DFT results

Q: What does DFT (r2SCAN) give for an O atom (bonded to 3 Ga and 1 Zn; 3.90 Å from the defect) at interstitial H (charge -1; as H on metal; nearest metals Zn at 1.7 Å, In at 2.1 Å, Zn at 2.9 Å, Ga at 3.0 Å and In at 3.2 Å) in amorphous InGaZnO4 (remark: such values missed their lab check; a learned potential made the glass; usually not the lowest form at this charge; includes a lasting rearrangement of the glass)?
A: The C_Q(¹⁷O) is -2.08 MHz and the η_Q is 0.69.